[harmonic transition-state theory on optB88-vdW//rev-vdW-DF2] reaction Mo(C6H6)2* → Mo(cyclo[CCHCHCHCHCH])(C6H6)* + H* on Mo(110) (remark: the same calculation in rev-vdW-DF2 missed its lab check on barriers): log10 k_fwd (s⁻¹) at 200 °C = 7.4, log10 k_fwd (s⁻¹) at 300 °C = 8.5, log10 k_fwd (s⁻¹) at 400 °C = 9.2, log10 of the reverse reaction rate per site in s⁻¹ at unit coverages and 300 °C = -22.5, log10 of the reaction probability per incident gas molecule at 300 °C = 0.0
[scalar-relativistic CCSD(T)] an isolated pair of neutral Sc and Pb atoms, lowest electronic state found, spin-unrestricted (remark: unlike r2SCAN's): N↑ − N↓ at 0.45 Å separation = 1, N↑ − N↓ at 2.4 Å separation = 3, N↑ − N↓ at 2.6 Å separation = 3
[ωB97X-D3(BJ)] gaseous RuMe(CO)2⁺, singlet, cation of: dicarbonyl(methyl)ruthenium: zero point energy (ZPE) = 1.466 eV
[HSE06 on r²SCAN geometries] amorphous mixed oxide of indium, gallium and zinc in the atomic proportions 1:3:6, O atom (bonded to 1 In, 1 Ga and 1 Zn; 3.33 Å from the defect) at an O vacancy (charge 0; the missing O was bonded to 2 In, 1 Ga and 1 Zn; nearest metals Zn at 1.8 Å, In at 1.8 Å, Ga at 2.3 Å, In at 2.6 Å and Zn at 3.3 Å) (remark: such values missed their lab check; a learned potential made the glass; it may ionize in a larger cell): ¹⁷O quadrupole coupling constant (C_Q) = 4.77 MHz
[rev-vdW-DF2] epitaxial Nb film lattice-matched in plane to bare cubic TaN(100) (remark: the same calculation in r2SCAN+rVV10 missed its lab check on wetting; a layer relaxed to another structure in this method; a soft, vacancy-free slab, unlike the real crystal; the slab's layers can slide, which moves energies by 0.2 eV): formation energy per atom of monolayer 3 relative to the unstrained bulk metal = -0.03 eV
[ωB97M-V//r²SCAN+rVV10] OH-terminated amorphous SiO2 (4.1 OH nm⁻²), tricarbonyl(trimethylenemethane)ruthenium adsorbed on a full inhibitor layer of (dimethylamino)trimethylsilane (bound by SiMe3(NMe2) + H* → SiC3H9* + C2H7N; 2.8 per nm²), 1.45 nm² cell (remark: not checked against measurements; one patch of a glass that a learned potential made; the slab has a lower form): molecular adsorption energy (negative if bound) = -0.59 eV
[r²SCAN+rVV10] one Au atom on suspended single-layer 1H-MoSe2 with a vacancy cluster of one Mo plus its six nearest-neighbour Se atoms (remark: this method missed its lab check; the empty opening is metastable): E_sheet + E_free atom − E_sheet+atom at the most stable site = 5.33 eV, energy change on moving one Au atom from the bulk to its most stable site = -1.51 eV, ΔE_min (ref. adatom on pristine sheet) = -4.29 eV
[r²SCAN+rVV10//rev-vdW-DF2] Rh(111) with an adlayer of F atoms, 1.01 nm² cell (remark: the slab's lower magnetic state isn't used): E_f per adsorbate at 1.0 nm⁻² (average, referenced to F2(g)) = -2.89 eV, E_f per adsorbate at 4.0 nm⁻² (average, referenced to F2(g)) = -2.90 eV, E_f per adsorbate at 6.0 nm⁻² (average, referenced to F2(g)) = -2.83 eV, E_f per adsorbate at 7.9 nm⁻² (average, referenced to F2(g)) = -2.75 eV, E_f per adsorbate at 9.9 nm⁻² (average, referenced to F2(g)) = -2.65 eV, E_f per adsorbate at 11.9 nm⁻² (average, referenced to F2(g)) = -2.56 eV
[r²SCAN+rVV10] (11-20) 180° domain wall in wurtzite Al0.917Yb0.083N, the armchair inversion boundary, one random arrangement of 240 sites: a-axis lattice parameter (single domain) = 3.155 Å, single-domain lattice parameter c = 5.025 Å
[PBE0-D3(BJ)] the gas-phase reaction MnF3 → MnF2 + F: bond-breaking enthalpy at 298 K = 303.6 kJ mol⁻¹, reaction entropy at 298 K and 1 bar = 115 J/(mol K)
[r²SCAN-D4//ωB97X-D3(BJ)] the gas-phase dissociative electron attachment e⁻ + Re(OH)4 → Re(OH)3 + OH⁻ (remark: not checked against measurements): thermochemical onset at 0 K = 1.82 eV
[rev-vdW-DF2] the reaction Al(EtCp)Cl* → AlCl* + (EtCp)* on Al/Ir-terminated IrAl(110): Al-C bond length in the transition state (breaking bond) = 2.46 Å, ν_imag of the transition state (magnitude, slab frozen) = 95 cm⁻¹, net Bader charge on the adsorbate in the activated complex = 0.66 e, change in forward activation energy on including zero-point energy = -0.03 eV
[HSE06 on r²SCAN geometries] amorphous mixed oxide of indium, gallium and zinc in the atomic proportions 1:2:1, O atom (bonded to 1 Ga and 2 Zn; 3.42 Å from the defect) at an O vacancy holding two H (charge +2; as one H on metal and a hydroxyl; the missing O was bonded to 1 Ga and 3 Zn; nearest metals Zn at 1.8 Å, Zn at 1.9 Å, Zn at 2.1 Å, Ga at 2.4 Å and In at 3.4 Å) (remark: such values missed their lab check; a learned potential made the glass; the sign means little, as η is near 1): ¹⁷O quadrupole coupling constant (C_Q) = 3.12 MHz
[ωB97M-V/SMD//B3LYP-D4] the aqueous cleavage of the Ge-Ge bond of Ge(SiH3)2(OH)-GeH3 (a cluster model of SiGe) by water, 3 further explicit waters, in pure water, associative path (remark: this method missed its lab check): electronic energy of the third intermediate relative to the separated reactants (with the bond broken and a new group on the center) = 95.3 kJ/mol, electronic energy of the fourth transition state (hydrogen transfer) relative to the isolated reactants = 103.7 kJ mol⁻¹, ΔE_elec of the product complex vs. separated reactants = -19.0 kJ mol⁻¹
[r2SCAN meta-GGA] amorphous In-Ga-Zn oxide (In:Ga:Zn = 1:1:4), Zn atom (neighbours O at 1.92, 1.96 and 1.98 Å; nearest metal Zn at 2.74 Å; 1.99 Å from the defect) with the most spin in its sphere at an O vacancy (charge +1; the missing O was bonded to 4 Zn; nearest metals Zn at 2.0 Å, Zn at 2.1 Å, Zn at 2.2 Å, Zn at 3.2 Å and Zn at 3.3 Å) (remark: a learned potential made the glass; this form is never the stable one in HSE06): Ns↑ − Ns↓ in the atom's PAW sphere = 0.051 electrons, on-site p spin magnetisation within the PAW radius = 0.054 electrons, local d spin magnetization in the PAW sphere = 0.003 electrons
[r²SCAN+rVV10] rutile TiO2 with 1 Ti replaced by Al and 1 O by F in a supercell of 16 formula units, lowest arrangement found, stress-free, space group Cm, the ideal rutile cell's axes a ≤ b (remark: not checked against measurements; undoped rutile TiO2 comes out much too soft; includes local shifts around the defects): mean polar off-centring of titanium along the a axis = 0.014 Å, polar displacement parallel to b averaged over titanium sites = 0.014 Å, average polar displacement of Ti along c = 0.016 Å